First-principles data

pyrochlore Bi2Sn2O7 (Fd-3m), -1% uniaxial strain along [110] by HSE06 hybrid DFT -> theoretical smallest direct gap 4.213 eV, median energy of the optical transitions 7.459 eV
trigonal BaBiSbO6 (P312), in the unit cell of BaBiAsO6 by mBJ -> electron effective mass 0.82 m_e
cubic La3Cu3Sb4 (I-43d), +0.75% isotropic strain within the (110) plane by HSE06 hybrid DFT -> onset of strong absorption (10 per μm) 1.396 eV, reflectance at 589 nm 52.20 %, refractive index at 589 nm 4.460, extinction coefficient at 589 nm 2.740, refractive index at 193 nm 1.197, extinction coefficient at 193 nm 2.204
CuSbN2 (I-42d) by HSE06 hybrid DFT -> volume 13 Å³/atom
tetragonal Ca4SnTe5 (I4/mmm) by DFT (PBEsol) -> formation energy -1.4 eV/atom
monoclinic MgV2Se4 (C2/m) by TM (remark: doubtful: it includes the strain energy of another functional's geometry) -> formation energy -0.9 eV/atom
Fe2RuNi2Cu (C2), spins up-up-down by DFT-LDA -> magnetic moment 0.2 μB/atom
orthorhombic Ba4SrCdN2Bi2 (Cmmm) by SevenNet-0 (machine-learned potential) -> bulk modulus 40 GPa
tetragonal Zn5SeTe4 (I-4m2) by DFT (PBEsol) -> volume 27 Å³/atom
tetragonal Cu7Al (I4/mmm) by HSE06 hybrid DFT -> theoretical band gap 0.0 eV
Mo8Zn (I4/mmm) by PET-OMat-S (machine-learned potential) -> volume 16 Å³/atom
Mn5Ni6Al (Immm) by MACE-MPA-0 (machine-learned potential) -> formation energy -0.2 eV/atom